Simulation summary

r2SCAN+rVV10 predicts that Cl16 Dy3 Na7 (P-1) has a ρ_calc of 3.00 g cm⁻³ and a formation energy with respect to competing phases of 24 meV per atom.
r2SCAN+rVV10 predicts that Ba1 H2 O2 (C2) has a total magnetic moment per atom of 0.00 Bohr magnetons per atom.
GGA-PBE predicts that the (001) surface of BaIr2Sn2 (I4/mmm) has an electron work function of 1.94 eV.
VASP (PBEsol with hybrid band edges) predicts that silicon–germanium with 10% germanium content, doped with gallium to 10^20.35 atoms/cm³ and tin to 10^20 atoms/cm³ and grown at 900 °C in a hydrogen ambient of 10^0 bar has a log10 of the hole concentration in cm⁻³ of 20.34, an acceptor level EA of 0.0396 eV and a μ − μ_sat of 0.356 eV.
VASP (PBEsol with hybrid band edges) predicts that ZnTe, doped with 10^16.9 cm⁻³ Cu, grown at 600 °C with anion share 0.98 (remark: in holes, at the solubility limit) has a log10 of the maximum achievable doping in cm⁻³ of 18.24.
HSE (33% exact exchange) defect and phase energies with PBEsol corrections in mass action gives zinc-doped GaAs with a dopant concentration of 10^19.5 cm⁻³, annealed at 400 °C after growth at 750 °C, an anion share of 0.6 and a hydrogen partial pressure of 10^−1 bar (remark: in holes, at the solubility limit) a log10 of the maximum achievable doping in cm⁻³ of 19.90.
r2SCAN meta-GGA gives Al12 Co1(001) (I4/mmm) (same facet, different termination) a surface energy σ of 1.13 J m-2.
r2SCAN meta-GGA predicts that Nb2CAs MAX phase (P63/mmc) has a mean atomic volume of 14.4 Å³/atom.
r2SCAN+rVV10 predicts that Cs1 P2 Ru2 (I4/mmm) has a total magnetic moment per atom of 0.00 Bohr magnetons per atom.
r2SCAN meta-GGA gives Ba1 Mg1 Pt1(101) (Pnma) a surface energy σ of 0.50 J m-2.
GGA-PBEsol gives thallium ejected from its lattice site in GaAs under an applied strain of +1.5% a Frenkel pair formation energy of 4.73 eV and a defect-pair relaxation volume V_rel of -0.492 Å³.
r2SCAN meta-GGA gives alpha-SrAl2O4 a self-trapped hole (STH) binding energy of 1.03 eV and a self-trapped hole (STH) level above Ev of 2.46 eV.
BEEF-vdW gives Co2AlGe2 (P-3m1) a ρ_calc of 6.94 g cm⁻³ and a total density of states (TDOS) at EF of 0.33 per eV per atom.
r2SCAN meta-GGA predicts that Ge1 Sb1 Ti1(113) (P4/nmm) has an electron work function of 4.59 eV.
r2SCAN meta-GGA gives O6 Pr2 Ti1 Zn1 (R-3) a ρ_calc of 6.74 g cm⁻³ and a formation energy with respect to competing phases of 16 meV per atom.
HSE06 hybrid DFT predicts that NaYNH (P4/mmm) has a theoretical E_gap of 2.01 eV.
r2SCAN+D4 predicts that Mo3S6I2 (P-62m) has a ρ_calc of 3.91 g cm⁻³ and a formation energy with respect to competing phases of 43 meV per atom.
r2SCAN meta-GGA gives ZrSi2PoO8 (I-4m2) a ρ_calc of 5.75 g cm⁻³, a formation energy with respect to competing phases of 25 meV per atom and a crystal binding energy relative to isolated atoms of 6.04 eV per atom.
HSE06 hybrid DFT predicts that B1 Nb1 O4 (I4_1/amd) has a theoretical E_gap of 4.29 eV.
r2SCAN meta-GGA predicts that the (001) surface of Zr2Pb (I4/mmm) has a surface energy σ of 1.08 J m-2.
r2SCAN meta-GGA gives Ni1 Ru1 Y2(111) (Fm-3m) a surface energy σ of 1.49 J m-2.
r2SCAN meta-GGA gives V3SiN (Cmcm) a ρ_calc of 5.76 g cm⁻³, a formation energy with respect to competing phases of 31 meV per atom, a crystal binding energy relative to isolated atoms of 5.60 eV per atom and a total density of states (TDOS) at EF of 0.54 per eV per atom.
r2SCAN meta-GGA predicts that Ni2Th2CmN5 (Immm) has a mean atomic volume of 13.4 Å³/atom.
GW (G0W0 from r2SCAN) gives Cs2 F5 Sb1 (Cmcm) a theoretical E_gap of 8.12 eV.